Calculated properties

- Hf$_2$FeCu$_3$Al$_2$ (P3m1, trigonal): DFT-HSE06 (remark: doubtful: it includes the strain energy of another functional's geometry) formation energy per atom -0.11 eV atom⁻¹
- TaMo$_6$Cr (C2/m, monoclinic), C2/m configuration: HSE12s (remark: doubtful: it includes the strain energy of another functional's geometry) energy difference ΔE with respect to the Cmmm ordered configuration -20.48 meV/atom
- Ti$_6$Mn$_5$Al (Immm, orthorhombic): SevenNet-0 (machine-learned potential) lowest zone-center optical phonon frequency (negative if imaginary) 103.9 cm-1
- γ′-tetracobalt nitride: vdW-DF2 magnetic moment 1.26 μ_B/atom
- Ti$_5$Pd$_2$ (I4/mmm, tetragonal): EAM (force field) (remark: doubtful: it relaxed to a cell whose proportions differ from the given one's by over 8%; without LO-TO splitting) highest-frequency Γ mode without LO–TO splitting 266 cm-1
- ScInS$_2$ (R3m, rhombohedral), at 3 GPa: DFT-HSE06 atomic volume 21.6 A^3/atom
- Ga3AlNP3 (R3m): DFT-r2SCAN density 3.944 g/cm^3, average nearest-neighbor distance 2.208 Å, cell parameter a 3.709 Å, cell parameter along the c axis 36.38 Å, mean distance between the phosphorus site and the 4 closest atoms 2.319 Å
- MgZrS$_2$ (P6$_3$/mmc, hexagonal): DFT-r2SCAN formation energy per atom -1.70 eV atom⁻¹